First-principles data

compound; symmetry; case; functional; remark; result
oxygen vacancy (V_O) in amorphous indium gallium zinc oxide with In:Ga:Zn = 1:1:2; -; 162-atom cell, configuration 4; r2SCAN + transition-state theory; "a learned potential made the glass; not checked against measurements; corrected for the glass's own relaxation"; "log10 of the effective defect diffusivity in cm²/s at 100 °C, Fermi level at the conduction band minimum, including trapping at charge 0 -15.5; log10 of the effective defect diffusivity in cm²/s at 200 °C, Fermi level at the conduction band minimum, including trapping at charge 0 -12.5; log10 of the effective defect diffusivity in cm²/s at 300 °C, Fermi level at the conduction band minimum, including trapping at charge 0 -10.7; log10 of the effective defect diffusivity in cm²/s at 400 °C, Fermi level at the conduction band minimum, including trapping at charge 0 -9.5"
TiN(111) with a mixed O/OH termination (O:OH = 2:1) filling all sites of the next N layer; -; "F atom (in F2N; bonded to N; accepting an H bond from O) of reacted NF3 (split into F2N (on Ti) and F (on Ti)), at a coverage of 1.08/nm²"; r2SCAN ΔSCF on r2SCAN+rVV10 geometries; "not checked against measurements; an idealized termination; other products may be lower"; "F 1s BE shift (after adding the work function of the surface without adsorbates, reference: F attached to N in NF3 vapor) -4.85 eV; F 1s initial-state shift vs. N-bound F in NF3(g), adsorbate-free surface work function added -1.57 eV; screening term in ΔEB(F 1s) relative to N-bound F in NF3(g), with the adsorbate-free work function φ added to the Fermi-referenced EB -3.28 eV"
a-In-Ga-O (cation ratio In:Ga = 2:1); -; "O atom (bonded to 2 In and 1 Ga; 3.91 Å from the defect) at interstitial H (charge -1; as a hydroxyl; nearest metals In at 2.4 Å, In at 2.5 Å, In at 2.6 Å, Ga at 2.8 Å and In at 3.1 Å)"; r2SCAN; "not checked against measurements; a learned potential made the glass; the structure isn't a minimum in HSE06; it may ionize in a larger cell; metals trap two of the electrons, and in HSE06 such forms are almost never as stable as charge +1; without the cell's charged background, about 0.2 eV higher per unit of positive charge; with the core hole its sign may differ"; "initial-state O 1s core-level binding energy shift relative to the O average in the defect-free film 0.03 eV; initial-state O 1s core-level shift (CLS) from the same atom's binding energy in the pristine structure -0.03 eV"
zincblende GeSi; F-43m; substitutional Br on the Ge site (Br_Ge), ordered structure, +1 charge state, defect concentration 1×10²⁰ cm⁻³, electron-phonon scattering neglected; r2SCAN + T-matrix and Boltzmann transport; "this method missed its lab check on dopants that give free carriers; rough, as its electronic state depends on the k-points; the real, disordered material conducts heat much less well; rough, as an atom is too loosely held to be harmonic"; "mode-averaged phonon scattering rate at 0.5 THz due solely to defect-induced mass disorder 9.8e-05 ns⁻¹; mode-averaged phonon scattering rate at 1 THz due solely to defect-induced mass disorder 0.0017 ns⁻¹; mode-averaged phonon scattering rate at 1.5 THz due solely to defect-induced mass disorder 0.010 ns⁻¹; mode-averaged phonon scattering rate at 2 THz due solely to defect-induced mass disorder 0.048 ns⁻¹; mode-averaged phonon scattering rate at 3 THz due solely to defect-induced mass disorder 0.78 ns⁻¹; mode-averaged phonon scattering rate at 4 THz due solely to defect-induced mass disorder 0.93 ns⁻¹"
wurtzite AlN; P63mc; interstitial Hf, in the lowest form on its migration path; HSE06; "a rival form or path lies close; not checked against measurements"; "relaxation volume in charge state +2 with the Fermi level at the valence band maximum 22.9 Å^3; relaxation volume for q = +2, EF at the CBM 36.9 Å^3"
aqueous cleavage of the Si-O bond of Si(OH)2-O in the ring Si(OH)2O(SiH2O)4 (a cluster model of SiO2) by water (helped by H3PO4); -; associative pathway, 3 additional explicit waters, etchant concentration 1 mol/L; B3LYP-D4/C-PCM; this method missed its lab check; Gibbs energy change at 25 °C on going from the structure at the foot of the ωB97M-V barrier to the one at its top 81.1 kJ mol⁻¹
amorphous Al2O3 film surface with an areal OH density of 7.2/nm²; -; "MoCl5 adsorbed on a full inhibitor layer of benzenethiol (bound by PhSH + OH* → C6H5S* + H2O; 2.7 per nm²), surface cell area 1.11 nm², p = 10 Pa"; transition-state theory on HSE06-D3(BJ)//r2SCAN+rVV10; "not checked against measurements; one patch of a glass that a learned potential made; the slab has a lower form; with estimated vibrations"; log10(equilibrium coverage) of the molecularly adsorbed species at 400 °C, as a fraction of sites and with reactions neglected -2.3
fluorinated anatase TiO2(101), with 5.2 terminal F and 5.2 bridging F per nm²; -; etch step *TiF2 + HCl(g) → *TiF2-Cl + H (on 1 F) (HCl splitting its H-Cl bond), periodic slab with a lateral area of 1.16 nm²; RPBE//r2SCAN+rVV10; "not checked against measurements; other bonds change too; the product isn't quite the equation's"; Ea (reverse) 1.02 eV
cubic SrTiO3; Pm-3m; Na interstitial (Na_i); r2SCAN; -; Na–O nearest-neighbour bond length for charge +1 2.07 Å
Hf0.5Zr0.5O2:C (Pca2₁, C on 3.12% of cation sites); -; stress-free, one SQS (Zr16Hf15CO64), homogeneous switching, polar layers become spacers and spacers become polar; PBEsol; "the same calculation in r2SCAN+rVV10 missed its lab check; real films switch at far lower fields"; "ideal coercive field from the steepest point of the switching energy profile, forward 13.1 MV/cm; theoretical intrinsic coercivity from the steepest slope of the polarization-reversal path, backward 7.7 MV/cm"
an O vacancy near the interface of amorphous SiO2 on amorphous InGaZnO4 (model 2); -; 4.2 Å into the amorphous InGaZnO4 from interface 1, at a site bonded to 3 Ga; TASK; "one site in one model; includes a wider rearrangement of the stack; not converged with the cell's size; a lower structure may be missing; the same calculation in HSE06 missed its lab check"; effective correlation energy U for defect charge q = +1 -0.99 eV
bare amorphous InGaZnO4 substrate; -; "C atom (bonded to H, 2 C and Zr; one of 5 alike) of intact adsorbed ZrCp(NMe2)3, at a coverage of 0.86/nm²"; HSE06 ΔSCF on r2SCAN+rVV10 geometries; "its lab check passed, but had no case like this; one small patch, and a learned potential made the glass; at best metastable, as a reacted form is lower"; C 1s XPS binding energy referred to the vacuum level of the surface before adsorption and calibrated to a single measured peak 290.90 eV
a-In-Ga-O (cation ratio In:Ga = 3:1); -; "O atom (bonded to 4 In; to 3 In without the defect; 3.33 Å from the defect) at an O vacancy (charge +2; the missing O was bonded to 3 In and 1 Ga; nearest metals In at 2.4 Å, In at 2.4 Å, In at 2.7 Å, Ga at 3.0 Å and Ga at 3.5 Å)"; HSE06 on r2SCAN geometries; "such values missed their lab check; a learned potential made the glass; includes a lasting rearrangement of the glass; the sign means little, as η is near 1"; ¹⁷O C_Q -2.91 MHz
COH* dissociation into OH* and C* on Rh(111) with 6.0 preadsorbed O atoms per nm²; -; simulation cell of 1.01 nm² in the surface plane; r2SCAN+rVV10//rev-vdW-DF2; "not checked against measurements; the slab's lower magnetic state isn't used"; reaction energy at infinite separation of the adsorbed species 1.00 eV
SiClF* → SiCl* + F* on the Si-terminated Mo5Si3(110) surface; -; -; rev-vdW-DF2; this method missed its lab check; barrier height from the adsorbed reactant to the transition state 0.85 eV
rutile MgF2; P42/mnm; substitutional La on the Mg site (La_Mg); r2SCAN; this charge state isn't settled; "La–F nearest-neighbour bond length for charge 0 2.34 Å; off-center distance of the La dopant, charge state 0 0.15 Å"